DFT results

formula  space group  case  functional  result
trigonal GePb8C3  P3m1  under biaxial strain of +0.5% in the (0001) plane  r²SCAN+rVV10  lattice constant a 3.640 Å; lattice constant c 27.48 Å; density 9.303 g/cm³; mean distance to the nearest neighbour 2.448 Å; shortest distance from C to its first shell of neighbours 1.848 Å; longest distance from C to its first shell of neighbours 2.286 Å
C6H10INPbS2  P-1  -  r²SCAN+D3(BJ)  volume 12.4 Å³/atom